According to rev-vdW-DF2, atomic H on AlCl-precovered (3.0 nm⁻²) Al/Rh-terminated RhAl(110) (1.01 nm² surface supercell) (remark: the search may have missed a lower arrangement of the layer) has a shortest bond from adsorbate H to surface Rh of 1.83 Å.